Calculated properties

r2SCAN+rVV10 gives CdSc2Se4 (Fd-3m, No. 227) an enthalpy of formation of -1.6 eV/atom.
r2SCAN meta-GGA predicts that BaTi(PO4)2 (C2/m, No. 12) has an enthalpy of formation of -3.0 eV/atom.